Relaxed structures from a DFT study of these cases:
- MoO2Cl2 adsorbed on a full inhibitor layer of octylphosphonic acid (bound by OctPO3H2 → PC8H18O3* + ½ H2; 5.0 per nm²) on bare TiN(100)
- the reaction [C8H17O3P]H* + MoO2Cl2 → [C8H17O3P]MoOCl2(OH)* at a full inhibitor layer of octylphosphonic acid (bound by OctPO3H2 → PC8H18O3* + ½ H2; 5.0 per nm²) on bare TiN(100)
- the reaction MoO2Cl2 → MoO2Cl* + Cl* at a full inhibitor layer of octylphosphonic acid (bound by OctPO3H2 → PC8H18O3* + ½ H2; 5.0 per nm²) on bare TiN(100)
- MoO2Cl2 adsorbed on a full inhibitor layer of octylphosphonic acid (bound by OctPO3H2 → PC8H18O3* + ½ H2; 5.0 per nm²), less one molecule per cell, on bare TiN(100)
- the reaction [C8H17O3P]H* + MoO2Cl2 → [C8H17O3P]MoOCl2(OH)* at a full inhibitor layer of octylphosphonic acid (bound by OctPO3H2 → PC8H18O3* + ½ H2; 5.0 per nm²), less one molecule per cell, on bare TiN(100)
- the reaction MoO2Cl2 → MoO2Cl* + Cl* at a full inhibitor layer of octylphosphonic acid (bound by OctPO3H2 → PC8H18O3* + ½ H2; 5.0 per nm²), less one molecule per cell, on bare TiN(100)

They can include metastable forms and reference structures, such as a clean host or a free molecule. Learned potentials proposed many of the starting structures, and made any amorphous part.

A slab (C72Cl2H162MoN80O29P9Ti80, net moment 1 μB), relaxed in r2SCAN+rVV10 with the first 80 atoms held:
435
Lattice="13.3585 0 0 0 13.3585 0 0 0 37.5" pbc="T T F"
N 0 0 6
N 6.679 0 6
Ti 4.676 0.668 6
Ti 11.355 0.668 6
N 2.672 1.336 6
N 9.351 1.336 6
Ti 0.668 2.004 6
Ti 7.347 2.004 6
N 5.343 2.672 6
N 12.023 2.672 6
Ti 3.34 3.34 6
Ti 10.019 3.34 6
N 1.336 4.008 6
N 8.015 4.008 6
Ti 6.011 4.676 6
Ti 12.691 4.676 6
N 4.008 5.343 6
N 10.687 5.343 6
Ti 2.004 6.011 6
Ti 8.683 6.011 6
N 0 6.679 6
N 6.679 6.679 6
Ti 4.676 7.347 6
Ti 11.355 7.347 6
N 2.672 8.015 6
N 9.351 8.015 6
Ti 0.668 8.683 6
Ti 7.347 8.683 6
N 5.343 9.351 6
N 12.023 9.351 6
Ti 3.34 10.019 6
Ti 10.019 10.019 6
N 1.336 10.687 6
N 8.015 10.687 6
Ti 6.011 11.355 6
Ti 12.691 11.355 6
N 4.008 12.023 6
N 10.687 12.023 6
Ti 2.004 12.691 6
Ti 8.683 12.691 6
Ti 0 0 8.112
Ti 6.679 0 8.112
N 4.676 0.668 8.112
N 11.355 0.668 8.112
Ti 2.672 1.336 8.112
Ti 9.351 1.336 8.112
N 0.668 2.004 8.112
N 7.347 2.004 8.112
Ti 5.343 2.672 8.112
Ti 12.023 2.672 8.112
N 3.34 3.34 8.112
N 10.019 3.34 8.112
Ti 1.336 4.008 8.112
Ti 8.015 4.008 8.112
N 6.011 4.676 8.112
N 12.691 4.676 8.112
Ti 4.008 5.343 8.112
Ti 10.687 5.343 8.112
N 2.004 6.011 8.112
N 8.683 6.011 8.112
Ti 0 6.679 8.112
Ti 6.679 6.679 8.112
N 4.676 7.347 8.112
N 11.355 7.347 8.112
Ti 2.672 8.015 8.112
Ti 9.351 8.015 8.112
N 0.668 8.683 8.112
N 7.347 8.683 8.112
Ti 5.343 9.351 8.112
Ti 12.023 9.351 8.112
N 3.34 10.019 8.112
N 10.019 10.019 8.112
Ti 1.336 10.687 8.112
Ti 8.015 10.687 8.112
N 6.011 11.355 8.112
N 12.691 11.355 8.112
Ti 4.008 12.023 8.112
Ti 10.687 12.023 8.112
N 2.004 12.691 8.112
N 8.683 12.691 8.112
Ti 4.674 0.677 10.23
Ti 11.356 0.661 10.225
Ti 0.664 2.006 10.231
Ti 7.353 2 10.218
Ti 3.338 3.338 10.219
Ti 10.022 3.339 10.227
N 8.017 4.006 10.247
Ti 6.007 4.658 10.217
Ti 12.688 4.677 10.233
N 4.006 5.345 10.246
Ti 1.997 6.015 10.232
Ti 8.711 6 10.211
N 6.682 6.679 10.233
Ti 4.657 7.358 10.211
Ti 11.354 7.352 10.237
Ti 0.67 8.681 10.235
Ti 7.352 8.706 10.206
Ti 3.335 10.025 10.227
Ti 10.024 10.013 10.227
Ti 6.007 11.354 10.215
Ti 12.685 11.352 10.236
Ti 2.003 12.684 10.226
Ti 8.682 12.689 10.229
N 6.677 0 10.259
N 2.668 1.334 10.256
N 9.353 1.333 10.257
N 5.345 2.669 10.254
N 12.022 2.67 10.26
N 1.334 4.01 10.259
N 10.696 5.342 10.262
N 13.355 6.68 10.268
N 2.667 8.018 10.258
N 9.349 8.013 10.253
N 12.024 9.349 10.267
N 5.341 9.353 10.251
N 1.331 10.685 10.265
N 8.018 10.693 10.252
N 4.007 12.027 10.259
N 10.684 12.019 10.264
N 0 13.356 10.259
Ti 6.686 6.681 12.21
N 11.363 0.646 12.286
N 4.668 0.693 12.305
N 0.658 2.019 12.306
N 7.357 1.99 12.276
N 3.352 3.329 12.279
N 10.015 3.352 12.299
N 6.014 4.707 12.294
N 12.703 4.664 12.307
Ti 4.01 5.349 12.334
N 1.997 6.033 12.308
N 8.679 5.99 12.279
N 4.7 7.331 12.274
N 11.337 7.357 12.322
N 0.679 8.668 12.301
N 7.328 8.688 12.275
N 3.334 10.039 12.296
N 10.021 9.996 12.293
N 6.019 11.343 12.272
N 12.679 11.364 12.319
N 2.013 12.675 12.286
N 8.673 12.708 12.3
Ti 6.677 0.009 12.368
Ti 2.671 1.343 12.358
Ti 9.346 1.328 12.384
Ti 5.348 2.684 12.384
Ti 12.022 2.67 12.369
Ti 1.331 4.009 12.377
Ti 8.03 4.021 12.358
Ti 10.689 5.342 12.395
Ti 13.348 6.686 12.377
Ti 2.681 8.012 12.392
Ti 9.336 8.003 12.358
Ti 12.012 9.341 12.407
Ti 5.367 9.352 12.39
Ti 1.328 10.685 12.382
Ti 8.002 10.677 12.383
Ti 4.004 12.019 12.388
Ti 10.681 12.018 12.381
Ti 13.353 13.351 12.383
O 9.555 1.381 14.349
O 5.577 2.85 14.343
O 2.956 8.085 14.345
O 8.16 10.783 14.33
O 0.208 0.049 14.358
O 2.457 1.238 14.426
O 11.821 2.529 14.442
O 7.906 3.915 14.388
O 1.565 4.095 14.357
O 3.832 5.253 14.396
O 10.917 5.363 14.405
O 5.228 9.255 14.361
O 12.242 9.386 14.391
O 4.221 12.119 14.355
O 6.482 13.284 14.435
O 13.096 6.64 14.536
O 1.145 10.576 14.465
O 10.459 11.886 14.457
Cl 8.786 7.775 14.719
H 5.141 5.154 15.138
P 1.221 0.781 15.225
H 3.768 1.083 15.229
P 10.58 2.069 15.239
P 6.615 3.611 15.162
P 2.597 4.821 15.203
P 4.026 8.791 15.178
P 9.194 11.451 15.227
P 5.224 12.87 15.224
H 13.125 2.342 15.282
H 9.274 3.761 15.349
P 11.938 6.007 15.317
H 1.16 6.415 15.288
P 13.269 10.105 15.256
H 2.573 10.349 15.315
H 7.806 13.073 15.307
H 11.812 11.665 15.355
O 6.013 4.984 15.621
H 10.311 7.439 15.637
O 4.515 0.771 15.825
O 1.922 6.079 15.843
O 0.512 2.015 15.876
O 9.905 3.285 15.949
O 3.308 9.997 15.886
O 12.536 11.313 15.949
O 8.506 12.684 15.909
H 13.329 4.306 16.147
H 5.26 7.021 16.083
H 3.794 3.084 16.246
O 11.116 7.106 16.197
H 1.131 8.355 16.226
H 11.767 0.303 16.279
H 10.531 9.863 16.318
H 2.445 12.438 16.323
H 7.681 1.913 16.375
H 6.361 11.168 16.419
C 4.614 7.784 16.52
H 8.835 9.587 16.521
C 11.031 1.031 16.627
C 6.958 2.689 16.648
C 3.083 3.831 16.611
C 12.572 4.94 16.609
C 0.424 9.081 16.635
C 9.598 10.363 16.582
C 1.681 13.151 16.645
C 5.63 11.934 16.691
H 10.11 0.481 16.837
H 6.024 2.173 16.885
H 2.175 3.291 16.89
H 11.725 4.314 16.887
H 3.739 7.281 16.936
H 12.885 8.527 16.924
H 4.701 11.407 16.923
H 0.778 12.575 16.863
H 6.299 8.956 17.2
H 8.31 4.117 17.558
H 4.573 5.089 17.558
H 0.716 6.134 17.622
C 5.381 8.526 17.615
H 1.87 10.403 17.564
H 3.048 1.098 17.702
H 12.455 2.242 17.714
H 7.049 13.215 17.711
C 7.452 3.508 17.836
C 3.646 4.578 17.824
C 2.122 0.553 17.897
C 11.507 1.736 17.898
C 13.143 5.623 17.856
O 8.875 7.782 17.911
C 1.03 9.776 17.858
C 6.079 12.751 17.905
O 10.081 5.218 18.042
H 4.776 9.354 17.998
C 9.641 10.93 18.01
H 9.639 12.023 18.018
H 5.368 0.205 18.085
H 2.937 5.351 18.14
H 1.361 1.296 18.16
H 10.784 2.505 18.189
H 6.665 4.2 18.15
H 12.487 6.445 18.209
H 0.289 10.433 18.319
H 6.394 6.795 18.384
Mo 10.235 6.88 18.378
H 2.171 8.028 18.397
H 8.727 10.624 18.526
H 11.735 10.971 18.467
H 8.549 1.844 18.643
H 11.041 9.376 18.556
H 4.58 2.826 18.661
H 0.643 3.835 18.676
H 12.348 13.286 18.722
C 5.732 7.584 18.759
C 10.842 10.437 18.803
H 3.023 12.167 18.777
C 1.513 8.758 18.888
H 6.75 10.977 18.918
C 11.689 0.746 19.045
C 7.837 2.603 18.999
C 3.907 3.63 18.989
C 13.356 4.658 19.013
H 4.815 7.089 19.103
C 2.332 12.966 19.074
C 6.182 11.883 19.152
H 10.723 0.283 19.285
H 6.954 2.046 19.337
H 2.969 3.138 19.275
H 12.398 4.205 19.288
H 0.655 8.187 19.265
H 1.384 12.468 19.315
H 5.182 11.537 19.445
H 7.315 8.765 19.604
H 3.155 9.893 19.692
H 9.382 3.832 19.845
H 5.459 4.793 19.924
C 6.388 8.285 19.938
H 1.59 5.766 19.951
H 7.826 12.971 20.002
H 3.854 0.742 20.082
H 13.249 1.821 20.059
C 2.25 9.391 20.061
C 8.452 3.353 20.172
C 4.51 4.322 20.205
C 0.622 5.332 20.228
C 2.877 0.301 20.315
C 12.266 1.397 20.295
H 5.73 9.088 20.295
C 10.682 10.561 20.307
C 6.843 12.598 20.322
H 7.785 4.171 20.473
H 3.851 5.141 20.522
H 13.347 6.173 20.538
H 1.626 10.179 20.5
H 6.26 0.13 20.592
H 2.223 1.143 20.582
H 11.634 2.246 20.586
H 9.843 9.931 20.632
H 10.407 11.592 20.565
H 7.361 6.539 20.729
Cl 10.485 6.974 20.659
H 3.267 7.609 20.727
H 12.269 9.172 20.711
H 12.751 10.853 20.806
H 5.371 2.54 21.049
H 9.345 1.606 21.059
H 1.422 3.534 21.099
C 6.697 7.338 21.088
C 2.627 8.395 21.15
C 11.941 10.158 21.06
H 3.615 11.856 21.224
H 12.995 12.93 21.166
H 7.576 10.81 21.25
C 8.727 2.46 21.372
C 4.74 3.378 21.378
C 0.806 4.389 21.408
H 5.771 6.842 21.406
C 12.401 0.442 21.473
H 1.718 7.89 21.498
C 7.02 11.709 21.543
C 3.017 12.729 21.513
H 11.409 0.051 21.741
H 7.784 2.027 21.73
H 3.784 2.933 21.679
H 13.19 3.971 21.692
H 2.028 12.337 21.787
H 6.038 11.356 21.886
H 8.278 8.495 21.972
H 4.272 9.491 22.014
H 10.38 3.586 22.171
H 6.365 4.459 22.286
H 2.415 5.477 22.336
C 7.34 8.02 22.286
C 3.329 9.033 22.342
H 8.718 12.763 22.338
H 0.693 1.421 22.442
H 4.648 0.41 22.45
C 9.416 3.187 22.517
C 5.391 4.048 22.58
C 1.445 5.051 22.621
H 6.69 8.832 22.637
C 11.763 10.114 22.569
C 3.657 0.03 22.727
C 13.044 1.073 22.699
H 2.713 9.855 22.725
C 7.747 12.391 22.693
H 8.819 4.064 22.8
H 10.951 9.418 22.815
H 4.784 4.91 22.89
H 0.825 5.901 22.939
H 11.441 11.1 22.932
H 3.07 0.911 23.02
H 12.481 1.97 22.987
H 13.324 8.692 22.955
H 0.491 10.361 23.003
H 7.185 13.28 23.011
H 8.239 6.237 23.061
H 4.235 7.235 23.094
C 13.031 9.693 23.298
H 6.151 2.235 23.444
C 7.622 7.062 23.435
H 10.209 1.423 23.453
H 2.242 3.245 23.461
C 3.608 8.052 23.472
H 8.517 10.584 23.552
H 4.359 11.564 23.609
H 0.302 12.576 23.586
C 9.637 2.312 23.743
C 5.575 3.111 23.766
C 1.637 4.098 23.792
H 6.68 6.612 23.767
H 2.665 7.59 23.783
C 13.127 0.126 23.889
C 7.969 11.472 23.886
C 3.795 12.45 23.919
H 8.668 1.94 24.098
H 4.597 2.728 24.079
H 0.666 3.682 24.082
H 6.998 11.109 24.248
H 2.802 12.088 24.212
H 12.114 13.162 24.162
H 9.279 8.15 24.313
H 5.23 9.161 24.396
H 11.328 3.409 24.544
C 8.319 7.724 24.616
H 7.261 4.138 24.664
H 3.278 5.157 24.736
C 4.28 8.697 24.677
H 9.706 12.489 24.687
H 5.485 0.082 24.847
C 12.885 9.698 24.812
H 1.469 1.063 24.854
C 10.351 3.041 24.872
C 6.271 3.771 24.948
C 2.296 4.753 24.998
H 7.713 8.536 25.026
C 8.725 12.141 25.024
C 0.453 0.743 25.101
H 12.094 9.013 25.13
H 3.647 9.478 25.106
C 4.482 13.097 25.114
H 9.774 3.908 25.205
H 12.622 10.695 25.175
H 5.698 4.626 25.315
H 0.451 9.394 25.308
H 1.69 5.58 25.376
H 8.509 7.011 25.421
H 8.182 13.011 25.402
H 3.922 0.606 25.471
H 13.267 1.622 25.454
H 4.488 7.965 25.46
H 10.51 2.394 25.736
H 6.399 3.074 25.78
H 2.436 4.041 25.815
H 0.519 0.034 25.929
H 8.884 11.456 25.86
H 4.58 12.397 25.946

A slab (C72Cl2H162MoN80O29P9Ti80), relaxed in r2SCAN+rVV10 with the first 80 atoms held:
435
Lattice="13.3585 0 0 0 13.3585 0 0 0 37.5" pbc="T T F"
N 0 0 6
N 6.679 0 6
Ti 4.676 0.668 6
Ti 11.355 0.668 6
N 2.672 1.336 6
N 9.351 1.336 6
Ti 0.668 2.004 6
Ti 7.347 2.004 6
N 5.343 2.672 6
N 12.023 2.672 6
Ti 3.34 3.34 6
Ti 10.019 3.34 6
N 1.336 4.008 6
N 8.015 4.008 6
Ti 6.011 4.676 6
Ti 12.691 4.676 6
N 4.008 5.343 6
N 10.687 5.343 6
Ti 2.004 6.011 6
Ti 8.683 6.011 6
N 0 6.679 6
N 6.679 6.679 6
Ti 4.676 7.347 6
Ti 11.355 7.347 6
N 2.672 8.015 6
N 9.351 8.015 6
Ti 0.668 8.683 6
Ti 7.347 8.683 6
N 5.343 9.351 6
N 12.023 9.351 6
Ti 3.34 10.019 6
Ti 10.019 10.019 6
N 1.336 10.687 6
N 8.015 10.687 6
Ti 6.011 11.355 6
Ti 12.691 11.355 6
N 4.008 12.023 6
N 10.687 12.023 6
Ti 2.004 12.691 6
Ti 8.683 12.691 6
Ti 0 0 8.112
Ti 6.679 0 8.112
N 4.676 0.668 8.112
N 11.355 0.668 8.112
Ti 2.672 1.336 8.112
Ti 9.351 1.336 8.112
N 0.668 2.004 8.112
N 7.347 2.004 8.112
Ti 5.343 2.672 8.112
Ti 12.023 2.672 8.112
N 3.34 3.34 8.112
N 10.019 3.34 8.112
Ti 1.336 4.008 8.112
Ti 8.015 4.008 8.112
N 6.011 4.676 8.112
N 12.691 4.676 8.112
Ti 4.008 5.343 8.112
Ti 10.687 5.343 8.112
N 2.004 6.011 8.112
N 8.683 6.011 8.112
Ti 0 6.679 8.112
Ti 6.679 6.679 8.112
N 4.676 7.347 8.112
N 11.355 7.347 8.112
Ti 2.672 8.015 8.112
Ti 9.351 8.015 8.112
N 0.668 8.683 8.112
N 7.347 8.683 8.112
Ti 5.343 9.351 8.112
Ti 12.023 9.351 8.112
N 3.34 10.019 8.112
N 10.019 10.019 8.112
Ti 1.336 10.687 8.112
Ti 8.015 10.687 8.112
N 6.011 11.355 8.112
N 12.691 11.355 8.112
Ti 4.008 12.023 8.112
Ti 10.687 12.023 8.112
N 2.004 12.691 8.112
N 8.683 12.691 8.112
Ti 4.677 0.674 10.228
Ti 11.355 0.669 10.219
Ti 0.666 2.006 10.226
Ti 7.352 2.001 10.216
Ti 3.34 3.337 10.216
Ti 10.019 3.345 10.227
Ti 6.005 4.66 10.221
Ti 12.687 4.677 10.225
N 4.006 5.346 10.249
Ti 1.999 6.013 10.223
Ti 8.704 6.01 10.226
N 6.68 6.68 10.243
Ti 11.352 7.347 10.228
Ti 4.659 7.361 10.219
Ti 0.676 8.678 10.219
Ti 7.349 8.702 10.229
N 12.025 9.351 10.245
Ti 3.344 10.021 10.228
Ti 10.014 10.012 10.224
Ti 6.01 11.34 10.226
Ti 12.686 11.361 10.224
Ti 2.007 12.685 10.22
Ti 8.678 12.686 10.232
N 0.002 0.001 10.254
N 2.67 1.334 10.253
N 9.353 1.335 10.258
N 5.344 2.669 10.253
N 12.022 2.672 10.258
N 1.335 4.008 10.255
N 8.016 4.01 10.25
N 10.691 5.344 10.264
N 13.356 6.679 10.262
N 2.669 8.017 10.255
N 9.347 8.014 10.258
N 5.343 9.348 10.271
N 1.334 10.686 10.256
N 8.015 10.689 10.263
N 4.011 12.024 10.259
N 10.683 12.022 10.254
N 6.677 13.355 10.259
Ti 6.681 6.681 12.226
N 4.668 0.69 12.3
N 11.366 0.652 12.277
N 0.66 2.019 12.299
N 7.352 1.982 12.268
N 3.351 3.327 12.274
N 10.016 3.356 12.297
N 6.006 4.702 12.296
N 12.708 4.661 12.289
Ti 4.001 5.349 12.342
N 1.992 6.029 12.296
N 8.677 6.012 12.347
N 4.687 7.33 12.291
N 11.358 7.358 12.284
N 0.671 8.669 12.281
Ti 12.03 9.354 12.338
N 3.328 10.038 12.299
N 10.031 10.014 12.267
N 6.021 11.33 12.286
N 12.679 11.37 12.299
N 2.014 12.673 12.28
N 8.674 12.708 12.306
Ti 6.684 0.013 12.365
Ti 2.676 1.339 12.355
Ti 9.351 1.329 12.388
Ti 5.337 2.679 12.384
Ti 12.024 2.672 12.366
Ti 1.329 4.003 12.377
Ti 8.026 4.013 12.362
Ti 10.693 5.346 12.412
Ti -0.001 6.685 12.386
Ti 2.664 8.013 12.394
Ti 9.338 8.013 12.39
N 7.337 8.674 12.353
Ti 1.325 10.689 12.36
Ti 8.006 10.671 12.407
Ti 4.004 12.015 12.384
Ti 10.684 12.027 12.359
Ti 13.356 13.353 12.376
Ti 5.347 9.338 12.452
O 0.223 0.056 14.345
O 9.588 1.383 14.35
O 7.861 3.793 14.338
O 1.557 4.065 14.343
O 12.175 9.39 14.349
O 4.233 12.121 14.342
O 2.481 1.231 14.42
O 11.84 2.542 14.439
O 5.516 2.828 14.351
O 3.789 5.272 14.398
O 10.976 5.383 14.363
O 2.818 8.102 14.354
O 9.541 8.139 14.415
O 5.087 9.216 14.421
O 1.079 10.558 14.416
O 8.234 10.762 14.372
O 10.492 11.932 14.433
O 6.497 13.282 14.425
O 13.168 6.623 14.479
H 10.47 8.435 14.495
P 6.574 3.596 15.145
H 5.118 5.172 15.105
P 1.243 0.774 15.216
P 10.61 2.072 15.242
P 2.57 4.796 15.211
P 3.844 8.832 15.227
P 13.206 10.106 15.222
H 2.419 10.429 15.238
P 9.247 11.499 15.234
P 5.247 12.847 15.217
H 3.814 1.072 15.254
H 13.171 2.359 15.287
P 11.969 6.081 15.296
H 1.133 6.383 15.292
H 11.8 11.717 15.275
H 7.824 13.096 15.283
H 9.292 3.764 15.377
O 6.003 4.996 15.557
O 3.151 10.102 15.836
O 4.545 0.735 15.852
O 0.541 2.005 15.881
O 8.656 5.645 15.887
O 1.857 6.009 15.884
O 12.514 11.347 15.879
O 8.539 12.733 15.886
O 9.917 3.275 15.963
O 11.238 7.21 16.068
H 3.823 3.077 16.223
Mo 9.199 7.167 16.182
H 11.81 0.323 16.29
H 13.251 4.302 16.258
Cl 7.229 8.34 16.323
H 1.077 8.408 16.308
H 10.467 9.802 16.349
H 6.41 11.117 16.334
H 2.457 12.41 16.284
H 7.649 1.931 16.382
H 4.963 7.145 16.467
C 11.079 1.054 16.641
C 3.092 3.798 16.598
C 12.497 4.996 16.628
C 0.307 9.11 16.635
C 5.689 11.879 16.648
C 1.709 13.13 16.622
C 6.94 2.719 16.656
C 4.19 7.88 16.699
C 9.715 10.531 16.665
H 10.164 0.508 16.878
H 6.011 2.215 16.934
H 2.199 3.231 16.875
H 11.598 4.417 16.852
H 3.264 7.33 16.879
H 12.77 8.52 16.853
H 8.8 9.984 16.91
H 4.768 11.349 16.905
H 0.804 12.564 16.857
H 8.334 4.142 17.518
H 3.082 1.107 17.634
H 4.53 5.112 17.555
H 7.06 13.277 17.589
H 12.486 2.342 17.671
H 0.46 6.354 17.686
H 5.403 9.345 17.748
H 1.654 10.439 17.688
H 11.118 11.798 17.723
C 7.475 3.549 17.822
C 3.629 4.551 17.818
C 2.191 0.522 17.865
C 11.583 1.776 17.897
C 12.959 5.718 17.899
C 4.562 8.682 17.95
C 0.746 9.867 17.89
C 10.191 11.261 17.921
C 6.181 12.686 17.852
H 6.711 4.264 18.145
H 2.885 5.283 18.149
H 5.402 0.037 18.153
H 1.418 1.228 18.189
H 10.83 2.495 18.233
H 3.719 9.318 18.238
H 13.329 10.586 18.176
H 9.441 12.001 18.22
H 12.153 6.368 18.251
Cl 9.394 7.069 18.518
H 8.583 1.891 18.614
H 4.656 2.835 18.623
H 0.71 4.016 18.635
H 3.219 12.158 18.648
H 12.566 0.011 18.651
H 1.736 8.156 18.743
H 11.083 9.464 18.689
H 7.234 11.011 18.703
H 5.719 7.068 18.762
C 11.882 0.788 19.022
C 7.882 2.655 18.981
C 3.941 3.596 18.964
C 13.329 4.739 19.007
C 10.406 10.253 19.042
C 6.523 11.783 19.028
C 2.508 12.918 19.003
C 4.934 7.757 19.1
C 1.001 8.912 19.051
H 3.03 3.049 19.236
H 10.96 0.267 19.305
H 12.444 4.154 19.281
H 0.081 8.36 19.277
H 9.461 9.74 19.254
H 5.622 11.243 19.345
H 1.599 12.372 19.281
H 7.01 2.103 19.354
H 4.068 7.138 19.366
H 9.432 3.934 19.746
H 5.403 4.854 19.924
H 8.031 13.044 19.908
H 4.014 0.763 19.957
H 0.075 1.93 19.987
H 1.415 6.005 19.978
C 8.533 3.426 20.119
H 6.356 9.032 20.074
H 2.426 10.157 20.07
H 11.928 11.322 20.123
C 3.085 0.25 20.23
C 4.501 4.293 20.197
C 0.521 5.428 20.248
C 7.104 12.541 20.213
C 12.492 1.436 20.258
C 5.433 8.5 20.331
C 1.502 9.615 20.304
C 10.963 10.842 20.324
H 7.86 4.229 20.45
H 3.779 5.041 20.549
H 6.412 13.343 20.508
H 2.394 1.037 20.562
H 11.829 2.234 20.616
H 13.146 6.162 20.608
H 4.702 9.268 20.624
H 0.774 10.379 20.61
H 10.3 11.638 20.689
H 9.525 1.71 20.954
H 5.514 2.559 20.972
H 1.569 3.707 21.004
H 11.782 8.986 21.039
H 4.019 11.85 21.045
H 0.031 12.995 21.028
H 8.036 10.823 21.108
H 6.425 6.814 21.211
H 2.476 7.899 21.151
C 8.889 2.538 21.3
C 4.823 3.333 21.334
C 12.745 0.449 21.391
C 0.864 4.463 21.376
C 11.137 9.792 21.414
C 7.378 11.648 21.413
C 3.352 12.654 21.386
C 5.699 7.579 21.513
C 1.758 8.667 21.467
H 3.91 2.802 21.629
H 10.167 9.322 21.624
H 7.976 2.066 21.686
H 13.321 3.914 21.669
H 0.833 8.13 21.71
H 6.441 11.177 21.735
H 2.414 12.163 21.672
H 11.798 13.333 21.676
H 4.777 7.039 21.768
H 10.529 3.708 22.058
H 4.92 0.43 22.329
H 6.369 4.505 22.265
H 2.36 5.697 22.313
H 8.966 12.818 22.281
H 0.985 1.529 22.352
C 9.593 3.271 22.431
H 7.16 8.807 22.501
H 3.227 9.871 22.472
H 12.696 10.814 22.484
C 0.024 1.076 22.623
C 5.432 4.012 22.553
C 1.461 5.139 22.603
C 8.006 12.381 22.59
C 3.965 13.325 22.607
C 6.218 8.304 22.747
C 2.289 9.358 22.714
C 11.723 10.355 22.699
H 8.977 4.12 22.755
H 3.317 0.791 22.935
H 4.765 4.815 22.893
H 7.371 13.232 22.873
H 12.754 1.902 22.977
H 0.756 5.888 22.985
H 5.515 9.102 23.025
H 1.588 10.145 23.024
H 11.085 11.172 23.062
H 10.47 1.508 23.289
H 6.322 2.227 23.348
H 2.496 3.401 23.322
H 12.537 8.512 23.443
H 4.804 11.528 23.423
H 0.865 12.618 23.402
H 3.208 7.612 23.549
H 8.824 10.621 23.509
C 9.891 2.376 23.627
H 7.095 6.565 23.647
C 5.698 3.055 23.706
C 1.812 4.162 23.717
C 0.234 0.084 23.759
C 11.891 9.321 23.805
C 8.223 11.489 23.805
C 4.187 12.367 23.769
C 6.432 7.385 23.943
C 2.523 8.403 23.876
H 8.948 1.973 24.016
H 4.752 2.6 24.021
H 0.909 3.622 24.021
H 10.919 8.86 24.019
H 12.63 12.988 24.024
H 1.582 7.9 24.125
H 7.258 11.086 24.132
H 3.226 11.931 24.064
H 5.479 6.916 24.214
H 11.593 3.493 24.374
H 7.336 4.146 24.618
H 5.818 0.083 24.714
C 10.641 3.097 24.738
H 3.358 5.358 24.662
H 9.876 12.604 24.664
H 1.827 1.166 24.76
C 6.371 3.717 24.9
C 2.441 4.827 24.933
H 7.989 8.537 24.918
H 4.041 9.564 24.901
H 0.084 10.381 24.885
C 0.862 0.709 24.997
C 8.899 12.211 24.962
C 4.847 13.015 24.978
H 10.06 3.942 25.117
C 3.088 9.077 25.118
C 12.472 9.917 25.08
C 7.015 8.101 25.153
H 5.755 4.527 25.299
H 8.298 13.06 25.3
H 4.231 0.466 25.377
H 0.22 1.493 25.407
H 1.761 5.557 25.378
H 6.363 8.916 25.48
H 2.406 9.843 25.496
H 11.815 10.692 25.483
H 10.854 2.434 25.579
H 6.547 3.003 25.707
H 2.696 4.095 25.703
H 9.051 11.549 25.817
H 5.007 12.292 25.781
H 1.027 13.326 25.781
H 3.256 8.356 25.921
H 12.612 9.161 25.855
H 7.146 7.422 25.997
